- HfTiSSe3 in P3m1, substitutional As on the Se site (site 6 of 6), 1 out of 18: HSE06+D3(BJ) electronic density of states near the Fermi level (within about 0.4 eV) 0.143 states/eV per atom
- ScCo2ZnGe2 (scandium cobalt zinc germanide) in P-3m1, substitutional Ga on the Zn site, 1 out of 6: DFT-r2SCAN electronic density of states near the Fermi level (within about 0.4 eV) 0.617 states/eV per atom
- Mn-Pt-Ni compound MnPt4Ni4 in I4/mmm: r2SCAN+rVV10 electronic density of states near the Fermi level (within about 0.4 eV) 0.960 states/eV per atom, spin polarisation near the Fermi level -42.80 %, max. atomic spin moment m_s 3.800 Bohr magnetons
- Hf2VAuC (hafnium vanadium gold carbide) in P4/mmm, neutral vanadium vacancy defect, 30-site supercell: DFT-PBEsol electronic density of states near the Fermi level (within about 0.4 eV) 0.639 states/eV per atom, spin polarisation near the Fermi level -0.33 %, M_tot per cell 4.661 Bohr magnetons, max. atomic spin moment m_s 1.064 Bohr magnetons
- La-Au-Ag compound LaAu4Ag2 in I4/mmm: rev-vdW-DF2 electronic density of states near the Fermi level (within about 0.4 eV) 0.474 states/eV per atom
- Hf-Zr-Cu compound Hf4ZrCu in P4/mmm, substitutional Ti on the Zr site, 1 out of 4: SOGGA electronic density of states near the Fermi level (within about 0.4 eV) 1.095 states/eV per atom
- Cr7Se8 (chromium selenide) in C2/m, substitutional Te on the Se site (site 1 of 3), 1 out of 16: DFT-PBEsol electronic density of states near the Fermi level (within about 0.4 eV) 0.616 states/eV per atom, spin polarisation near the Fermi level 7.43 %, M_tot per cell 7.302 Bohr magnetons, max. atomic spin moment m_s 3.037 Bohr magnetons
- Hf2S in P63/mmc, Au substituting for Hf, 1 in 16: HISS electronic density of states near the Fermi level (within about 0.4 eV) 0.190 states/eV per atom
- Ir-Rh-Co-Ni compound IrRh2Co3Ni2 in C2/m: BEEF-vdW electronic density of states near the Fermi level (within about 0.4 eV) 1.398 states/eV per atom, spin polarisation near the Fermi level -31.43 %, max. atomic spin moment m_s 1.683 Bohr magnetons
- LaAg2Al2 in I4/mmm, In substituting for Ag, 25% In: DFT-HSE06 electronic density of states near the Fermi level (within about 0.4 eV) 0.361 states/eV per atom
- Ga4Al2N5As in P3m1, O substituting for N (site 5 of 5), 1 in 15: DFT-PBEsol electronic density of states near the Fermi level (within about 0.4 eV) 0.188 states/eV per atom
- Fe-Al compound FeAl2 in Fd-3m, neutral Fe vacancy defect, 24-site supercell: HSE12s electronic density of states near the Fermi level (within about 0.4 eV) 0.360 states/eV per atom, spin polarisation near the Fermi level -7.27 %, M_tot per cell 14.81 Bohr magnetons, max. atomic spin moment m_s 3.016 Bohr magnetons
- Nb3S4 (niobium sulfide) in P6_3/m: HISS electronic density of states near the Fermi level (within about 0.4 eV) 0.272 states/eV per atom
- Pd-Au-In compound PdAu2In in P4/mmm: DFT-r2SCAN electronic density of states near the Fermi level (within about 0.4 eV) 0.381 states/eV per atom
- Ti-Rh-Cu compound TiRhCu4 in F-43m, substitutional Sc on the Ti site, 1 out of 4: r2SCAN+SOC electronic density of states near the Fermi level (within about 0.4 eV) 0.630 states/eV per atom
- Ru-Ag-Cu-Ni compound Ru4Ag2Cu5Ni in Cm: DFT-r2SCAN electronic density of states near the Fermi level (within about 0.4 eV) 1.093 states/eV per atom
- MnCo2 in Fd-3m: DFT-PBEsol electronic density of states near the Fermi level (within about 0.4 eV) 1.100 states/eV per atom, spin polarisation near the Fermi level -38.50 %, max. atomic spin moment m_s 3.386 Bohr magnetons
- Y-Ru-Ga compound YRuGa in P-6m2, neutral Ga vacancy defect, 36-site supercell: HSE03 electronic density of states near the Fermi level (within about 0.4 eV) 0.510 states/eV per atom
- LaCuCoP2 (lanthanum copper cobalt phosphide) in I-4m2, substitutional Lu on the La site, 1 out of 5: optB88-vdW electronic density of states near the Fermi level (within about 0.4 eV) 0.515 states/eV per atom
- TaNb2MoC2 in P3m1, Mn substituting for Ta, 1 in 4: HSEsol electronic density of states near the Fermi level (within about 0.4 eV) 0.294 states/eV per atom, spin polarisation near the Fermi level 11.49 %, M_tot per cell 2.755 Bohr magnetons, max. atomic spin moment m_s 3.562 Bohr magnetons
- RuRh2Pd in P4/mmm, Co substituting for Ru, 1 in 8: DFT-PBEsol electronic density of states near the Fermi level (within about 0.4 eV) 1.180 states/eV per atom, spin polarisation near the Fermi level 0.38 %, max. atomic spin moment m_s 1.117 Bohr magnetons
- Mg-Ni-Au compound Mg4NiAu2 in R-3m: DFT (LDA) electronic density of states near the Fermi level (within about 0.4 eV) 0.368 states/eV per atom
- WSnTe4 (tungsten tin telluride) in P1: BEEF-vdW electronic density of states near the Fermi level (within about 0.4 eV) 0.602 states/eV per atom
- Ca-Cd compound CaCd2 in P6_3/mmc, substitutional W on the Ca site, 1 out of 12: DFT-PBEsol electronic density of states near the Fermi level (within about 0.4 eV) 0.545 states/eV per atom